Within HISS, an iron-on-hafnium substitution (Fe(Hf)) in monoclinic hafnium dioxide (space group P21/c, no. 14) (M_tot = 5 μ_B at q = -1, M_tot = 4 μ_B at q = -2) (remark: the host also self-traps holes; such values missed their lab check) is found to have a vertical emission energy if radiative (hole capture at charge -2) of 2.80 eV and a vertical photoionization energy (hole release from charge -1) of 4.88 eV.